Computed values

formula, symmetry, system, functional, remark, result
rhombohedral Bi₂AsS, R3̄m, "(112̄0) surface, 6.0 Å film", HSE06, -, calculated band gap 0.00 eV
tetragonal Al₇P₂As₅, I4̄m2, "neutral Al vacancy (site 1 of 4), 70-atom cell", HISS, doubtful, calculated widest gap near the Fermi level 1.031 eV